DFT results

Calculations on AlBAs2 (space group P-4m2, No. 115) with r2SCAN meta-GGA yield a volume of 18.1 Å³ per atom.
With PBEsol+SOC, we obtain for NaLi2Bi (space group Immm, No. 71) a formation energy of -0.50 eV per atom.
With DFT (PBEsol), we obtain for Ag2ZnPbTe4 (space group I-42m, No. 121) (under an applied pressure of 3 GPa) a volume of 30.2 Å³ per atom.
Calculations on HfPdAgSi2 (space group I-4m2, No. 119) (constrained to the HfPdCuSi2 lattice) with HSE06 hybrid DFT yield a density of states within about 0.2 eV of the Fermi level of 0.216 states/eV per atom.
Calculations on MnNiPtAl (space group F-43m, No. 216) with HSE06 hybrid DFT yield a formation energy of -0.79 eV per atom.
With MS2, we obtain for CaMgPd2Si2 (space group P-3m1, No. 164) a volume of 18.2 Å³ per atom.
With optB88-vdW, we obtain for MgMoBr6 (space group R-3, No. 148) a formation energy of -1.20 eV per atom.
With r2SCAN meta-GGA, we obtain for TiIr2 (space group Cmmm, No. 65) a lattice constant a of 3.867 Å, a lattice constant b of 11.89 Å, a lattice constant c of 3.788 Å, a density of 16.49 g/cm³ and a mean distance to the nearest neighbour of 2.674 Å.
Calculations on Mg6AlSn (space group P4/mmm, No. 123) with HSE06 hybrid DFT yield a formation energy of -0.07 eV per atom.
With optB88-vdW, we obtain for Sr3InO (space group Pm-3m) a volume of 27.9 Å³ per atom.
With PET-OMat-S+D3(BJ) (machine-learned potential), we obtain for stannite Cu2CdGeTe4 (uniaxial strain ε = +1.6% along [001]) a volume of 28.3 Å³ per atom.
Calculations on TiSnPtS6 (space group R3, No. 146) with HLE16 (remark: doubtful) yield an electron effective mass of 1.96 electron masses.
Calculations on Cu3PS4 (space group P-43m) with PET-MAD-S 1.6 (machine-learned potential) yield a formation energy of -0.36 eV per atom.
With DFT (PBEsol), we obtain for Ta3VW2C3 (space group P3m1) a formation energy of -0.43 eV per atom.
Calculations on In4B2N4AsP (space group Cm, No. 8) with SCAN yield a calculated band gap of 0.00 eV.
Calculations on alpha-PbBiVO5 (under an applied pressure of 5 GPa) with DFT (PBEsol) yield a longest distance from O to its first shell of neighbours of 2.164 Å and a change in volume of -11.20 %.
With r2SCAN meta-GGA, we obtain for Ba6In4AsP7 (space group P1) a density of 4.736 g/cm³, a mean distance to the nearest neighbour of 2.791 Å, a lattice constant a of 7.142 Å, a lattice constant b of 8.925 Å, a lattice constant c of 8.944 Å and a mean distance from P to its 2 nearest neighbours of 2.609 Å.
With MGGAC, we obtain for Rb2AuBr (space group Cmcm, No. 63) (constrained to the Rb2AuCl lattice) a calculated smallest direct gap of 0.551 eV.
With GFN1-xTB (tight binding), we obtain for SnBi2Se2Te2 (space group R3m) (remark: without LO-TO splitting) a highest zone-center phonon of 203 cm⁻¹.
With DFT (PBEsol), we obtain for alpha-PbO2-type GeO2 (space group Pbcn) (+3.6% shear strain between [001] and [010]) an energy relative to the unstrained cell of 4.634 meV/atom and a shear stress of 4.460 GPa.
Calculations on ordered In0.2Ga0.8P0.4As0.6 (space group R3m, No. 160) ((0001) biaxial strain, ε_∥ = +2.4%, ε_⊥ = 0) with r2SCAN+rVV10+SOC yield a calculated band gap of 0.70 eV.
With PET-OMat-S (machine-learned potential), we obtain for Ni5Cd (space group P4/mmm, No. 123) a shear modulus (Hill average) of 36.89 GPa, a Young's modulus (Hill average) of 102.8 GPa, an elastic constant C11 of 197.0 GPa, an elastic constant C12 of 120.9 GPa, an elastic constant C13 of 161.2 GPa and an elastic constant C33 of 171.1 GPa.
Calculations on Ni4AuAl3 (space group P4/mmm, No. 123) with OFR2 (remark: doubtful: it includes the strain energy of another functional's geometry) yield a formation energy of -0.50 eV per atom.
Calculations on ordered In0.25Ga0.75P0.5As0.5 (space group P3m1, No. 156) with HSE06 hybrid DFT yield a lattice constant a of 4.006 Å, a lattice constant c of 13.22 Å, a density of 4.843 g/cm³, a mean distance to the nearest neighbour of 2.422 Å, a shortest distance from In to its first shell of neighbours of 2.500 Å and a longest distance from In to its first shell of neighbours of 2.637 Å.
With AM05, we obtain for BaRu2C2 (space group I4/mmm) a lowest optical phonon at the zone centre (negative if imaginary) of 74.32 cm⁻¹.
With DFT (PBEsol), we obtain for In4Al2As3P3 (space group P3m1, No. 156) a lowest optical phonon at the zone centre (negative if imaginary) of 32.24 cm⁻¹.
Calculations on SrAg2Se2 (space group P-3m1, No. 164) with SevenNet-0 (machine-learned potential) yield a volume of 25.3 Å³ per atom.
Calculations on Co4GaSn3 (space group Pmmm, No. 47) with r2SCAN+rVV10 yield a formation energy of 0.13 eV per atom.
Calculations on ScTi2B6 (space group P6/mmm, No. 191) (constrained to the ScV2B6 lattice) with r2SCAN-L yield a density of states within about 0.2 eV of the Fermi level of 0.181 states/eV per atom.
Calculations on ordered Cd0.5Hg0.5Se (space group I-42d, No. 122) with HISS yield a volume of 28.7 Å³ per atom.
Calculations on SrCrGe (space group P4/nmm, No. 129) with DFT (PBEsol) (remark: not the ground state) yield a density of 5.165 g/cm³, a mean distance to the nearest neighbour of 2.754 Å, a lattice constant a of 4.328 Å, a lattice constant c of 7.285 Å and a mean distance from the Cr site to its 4 nearest neighbours of 2.522 Å.
With MS1, we obtain for ordered Sn0.25Ge0.75Se0.75Te0.25 (space group Pm, No. 6) an electron effective mass of 0.49 electron masses.